DFT results

[DFT (r2SCAN)] trigonal Os1 P1 Ti1 (space group P31m), Va_P^0 defect (next to 3 Os and 6 Ti), 27-atom supercell: average nearest-neighbor outward relaxation at the defect site = -0.131 Å, largest atomic shift in the host crystal = 0.308 Å
[DFT (PBEsol)] GaAlAs2 (space group P1), neutral Ga vacancy (site 3 of 3), 36-atom cell: average nearest-neighbor outward relaxation at the defect site = -0.273 Å, largest atomic shift in the host crystal = 0.301 Å
[DFT (PBE)] trigonal ordered Mg0.125Cd0.375Zn0.5O (space group P3m1), Va_O^0 defect (site 7 of 8), 48-atom supercell: average nearest-neighbor outward relaxation at the defect site = -0.022 Å, largest atomic shift in the host crystal = 0.437 Å
[DFT (PBEsol)] Y2ScGaN4 (space group R3m), neutral Y vacancy (site 2 of 2), 32-atom cell: average nearest-neighbor outward relaxation at the defect site = 0.132 Å, largest atomic shift in the host crystal = 0.155 Å
[DFT (LDA)] monoclinic Hf1 O4 Sn1 (space group P2_1/m), Va_O^0 defect (next to 1 Hf and 3 Sn), 24-atom supercell: average nearest-neighbor outward relaxation at the defect site = 0.066 Å, largest atomic shift in the host crystal = 0.479 Å
[DFT (r2SCAN)] hexagonal Hf1 N2 V1 (space group P-6m2), Va_V^0 defect, 32-atom supercell: average nearest-neighbor outward relaxation at the defect site = 0.203 Å, largest atomic shift in the host crystal = 0.306 Å
[DFT (LDA)] tetragonal Fe1 Ni3 Pt4 (space group P-4m2), Va_Fe^0 defect, 32-atom supercell: average nearest-neighbor outward relaxation at the defect site = -0.018 Å, largest atomic shift in the host crystal = 0.035 Å
[DFT (PBEsol)] Ga3Al2As4Sb (space group R3m), neutral Al vacancy (next to 4 As), 30-atom cell: average nearest-neighbor outward relaxation at the defect site = -0.225 Å, largest atomic shift in the host crystal = 0.316 Å
[DFT (PBEsol)] hcp Ag (space group P6_3/mmc), Va_Ag^0 defect, 36-atom supercell: average nearest-neighbor outward relaxation at the defect site = -0.026 Å, largest atomic shift in the host crystal = 0.027 Å
[DFT (PBE)] monoclinic ordered Ge0.5Si3Sn0.5C3 (space group Cm), Va_C^0 defect (site 5 of 6), 42-atom supercell: average nearest-neighbor outward relaxation at the defect site = -0.012 Å, largest atomic shift in the host crystal = 0.199 Å
[DFT (PBEsol)] 6H-ZnS (space group P63mc), neutral S vacancy (site 1 of 3), 36-atom cell: average nearest-neighbor outward relaxation at the defect site = -0.282 Å, largest atomic shift in the host crystal = 0.535 Å
[DFT (r2SCAN)] tetragonal ordered Hf0.75Zr0.25O2 (space group P-42m), Va_Hf^0 defect (site 2 of 2), 24-atom supercell: average nearest-neighbor outward relaxation at the defect site = 0.042 Å, largest atomic shift in the host crystal = 0.268 Å
[DFT (PBEsol)] monoclinic Bi1 Ge2 Sb3 Te8 (space group Pm), Va_Sb^0 defect (next to 3 Sb and 3 Te), 28-atom supercell: average nearest-neighbor outward relaxation at the defect site = -0.135 Å, largest atomic shift in the host crystal = 0.303 Å
[rev-vdW-DF2] GeSb2Te4 (space group R3m), neutral Ge-on-Sb antisite (site 1 of 2), 28-atom cell: average nearest-neighbor outward relaxation at the defect site = -0.063 Å, largest atomic shift in the host crystal = 0.199 Å
[DFT (PBEsol)] trigonal Mo1 N4 Nb1 Ti2 (space group P3m1), Nb_Ti^0 defect (site 1 of 2), 32-atom supercell: average nearest-neighbor outward relaxation at the defect site = 0.020 Å, largest atomic shift in the host crystal = 0.035 Å
[DFT (PBE)] rhombohedral ordered AlP0.875As0.125 (space group R3m), Va_Al^0 defect (site 4 of 8), 48-atom supercell: average nearest-neighbor outward relaxation at the defect site = -0.005 Å, largest atomic shift in the host crystal = 0.043 Å
[PBE+D3(BJ)] Sn2S3Se (space group P3m1), neutral S vacancy (site 1 of 3), 24-atom cell: average nearest-neighbor outward relaxation at the defect site = 0.021 Å, largest atomic shift in the host crystal = 0.671 Å
[DFT (r2SCAN)] Zr2CS MAX phase (space group P6_3/mmc), Va_Zr^0 defect, 32-atom supercell: average nearest-neighbor outward relaxation at the defect site = 0.125 Å, largest atomic shift in the host crystal = 0.125 Å
[DFT (PBE)] chalcopyrite CuGaSe2, Cu_Se^0 defect, 32-atom supercell: average nearest-neighbor outward relaxation at the defect site = 0.025 Å, largest atomic shift in the host crystal = 0.302 Å
[DFT (PBE)] rhombohedral Al2 C1 S1 (space group R3m), Va_S^0 defect, (0001) biaxial strain ε = -2% (indexed on the ordered crystal's axes), 28 atoms per cell: average nearest-neighbor outward relaxation at the defect site = -0.207 Å, largest atomic shift in the host crystal = 0.259 Å
[DFT (PBEsol)] trigonal Al4 As5 Ga2 P1 (space group P3m1), Va_Al^0 defect (site 4 of 4), 36-atom supercell: average nearest-neighbor outward relaxation at the defect site = -0.293 Å, largest atomic shift in the host crystal = 0.314 Å
[DFT (r2SCAN)] trigonal C1 N2 Ti3 (space group P-3m1), Va_Ti^0 defect (next to 6 N), 24-atom supercell: average nearest-neighbor outward relaxation at the defect site = 0.087 Å, largest atomic shift in the host crystal = 0.087 Å
[DFT (PBE)] monoclinic Ag1 W3 (space group P2/m), Ag_W^0 defect (site 2 of 2), 24-atom supercell: average nearest-neighbor outward relaxation at the defect site = 0.027 Å, largest atomic shift in the host crystal = 0.115 Å
[DFT (PBE)] Pb4S2SeTe (space group P2/m), neutral S vacancy (site 2 of 2), 32-atom cell: average nearest-neighbor outward relaxation at the defect site = -0.011 Å, largest atomic shift in the host crystal = 0.043 Å